Calculations on the (11-20) surface of CdHg3S2Te2 (R3m) (4.4 Å film) with HISS yield an ionisation energy of 6.10 eV.
Calculations on a two-dimensional structure of InGeS3 with r2SCAN+D3(BJ)-ATM yield an ionisation energy of 5.88 eV.
Calculations on a two-dimensional structure of titanium trisulfide (TiS3) (Cmcm, No. 63) (1L nanosheet) with LDA yield an ionisation energy of 5.35 eV.
With rev-vdW-DF2, we obtain for a two-dimensional structure of SnPtSe4 (C2/m, No. 12) (3-layer slab) an ionisation energy of 5.52 eV.
Calculations on the (010) K2S2O5 surface (P21/m, No. 11) (film thickness 12.3 Å) with vdW-DF2 yield an ionisation energy of 6.10 eV.
Calculations on the (001) surface plane of bismuth oxysulfide (Bi2O2S) (Pnnm, No. 58) (film thickness 7.6 Å) with vdW-DF3-opt1 yield an ionisation energy of 5.18 eV.
Calculations on the (11-20) FrZnBi surface (P-6m2, No. 187) (film thickness 7.0 Å) with PBEsol yield an ionisation energy of 3.56 eV.
Calculations on the (11-20) InGa4AsSb4 surface (R3m, No. 160) (film thickness 6.5 Å) with PBEsol yield an ionisation energy of 4.71 eV.
With r2SCAN, we obtain for the (11-20) Ba2AgAuAs2 surface (P-6m2, No. 187) (film thickness 6.8 Å) an ionisation energy of 3.63 eV.
With HSEsol, we obtain for a (001) slab of CsNaZnS2 (thickness ≈ 8 Å, indices referred to the ordered cell, O substituted for the outermost S) an ionisation energy of 4.40 eV.
With WC+SOC, we obtain for the (11-20) HfTe surface (P-6m2, No. 187) (film thickness 7.4 Å) an ionisation energy of 3.77 eV.
Calculations on the (010) MgCd2SSe2 surface (Immm, No. 71) (film thickness 11.0 Å) with HSE06 yield an ionisation energy of 5.71 eV.
Calculations on a two-dimensional structure of ordered Cd0.5Hg0.5Te with r2SCAN yield an ionisation energy of 5.76 eV.
With r2SCAN, we obtain for the (110) BaScAuTe3 surface (P21/m, No. 11) (film thickness 11.5 Å) an ionisation energy of 4.48 eV.
Calculations on the (110) BeSiSb2 surface (I-42d, No. 122) (film thickness 10.2 Å) with LDA yield an ionisation energy of 4.84 eV.
Calculations on a sheet of CaPS3 (R-3) (1 layer) with SCAN+rVV10 yield an ionisation energy of 7.15 eV.
Calculations on the (010) surface of Pb4SSeTe2 (Cm) (11.0 Å film) with sX-LDA yield an ionisation energy of 4.95 eV.
With r2SCAN+rVV10, we obtain for a two-dimensional structure of GeSiS3 (P21/c, No. 14) (1L nanosheet) an ionisation energy of 6.11 eV.
Calculations on a two-dimensional structure of HPbOI with r2SCAN yield an ionisation energy of 6.03 eV.
With rVV10, we obtain for a two-dimensional structure of HfZrTiS6 (Cm, No. 8) (1L nanosheet) an ionisation energy of 6.37 eV.
With r2SCAN, we obtain for the (11-20) surface of Y2SSeH2 (P-3m1) (9.4 Å film) an ionisation energy of 5.12 eV.
With HSE06+D3, we obtain for a two-dimensional structure of ordered MoSe1.5Te0.5 (P2/m, No. 10) (3-layer slab) (remark: doubtful) an ionisation energy of 5.51 eV.
Calculations on a two-dimensional structure of SnGeIn4Te8 (C2/m, No. 12) (2-layer slab) with r2SCAN+rVV10 yield an ionisation energy of 5.17 eV.
With PBEsol, we obtain for the (100) Ag2GeS3 surface (Imm2, No. 44) (film thickness 7.6 Å) an ionisation energy of 5.58 eV.